Simulation summary

With r²SCAN+rVV10, we obtain for monoclinic Mg2Ti(CN2)N2 (C2/m) a ρ_calc of 3.27 g/cm³, an energy above the lowest-energy combination of other phases of 247 meV per atom and an E_coh per atom of 5.40 eV per atom.